First-principles data

| compound | symmetry | method | result |
|---|---|---|---|
| U$_{2}$Mn$_{3}$Si$_{5}$ | P4/mnc, #128 | r²SCAN | U-site μ$_{spin}$ magnitude (incl. SOC) 1.99 μ_B; Mn-site μ$_{spin}$ magnitude (incl. SOC) 2.12 μ_B |
| iridium zinc boride Ir₂ZnB₂ | I4/mmm, #139 | r²SCAN | CIELAB lightness L* 69; CIE 1976 a* coordinate 5; CIELAB yellow-blue coordinate b* -3; CIELAB chroma 6 |
| CaPtZn | P6$_{3}$/mmc, #194 | r²SCAN | absorption cross section per unit volume of a small sphere in water from 400 to 700 nm 19 μm²/μm³; absorption cross section per unit volume of a small sphere in water from 700 to 1350 nm 11 μm²/μm³ |
| TbB12 | Fm-3m | r²SCAN | distance between nearest boron atoms 1.72 Å; NN Tb–B separation 2.79 Å |
| C$_{10}$H$_{15}$ClN$_{4}$OSZn | P$\bar{1}$, #2 | r2SCAN with spin–orbit coupling | SOC-induced valence-band spin splitting 0.00 meV; k-linear spin-splitting coefficient of the valence band 0.00 eV Å; energy separation of the spin-split conduction bands 0.00 meV; spin-splitting coefficient α for conduction electrons 0.00 eV Å |
| Na$_{2}$(NH$_{3}$)$_{8}$P$_{3}$H$_{3}$ | P2$_{1}$/m, #11 | r2SCAN+rVV10 shifted to the HSE06 gap | refractive index at 589 nm at 18° to the c axis 1.71; index of refraction at 589 nm along a principal axis tilted 23° from a 1.77; refractive index n$_{b}$ at 589 nm 1.93 |
| SrCu$_{5}$Ga$_{7}$ | Imm2, #44 | r²SCAN | CIELAB lightness L* 87; CIE 1976 a* coordinate 0.00; CIELAB yellow-blue coordinate b* 2; CIELAB chroma 2 |
| Y$_{2}$Pd$_{3}$PtIn$_{2}$ | P3m1, #156 | r²SCAN | average partial charge on yttrium by Bader partitioning 1.78 e; average partial charge on palladium by Bader partitioning -0.96 e; average partial charge on platinum by Bader partitioning -1.44 e; average partial charge on indium by Bader partitioning 0.37 e |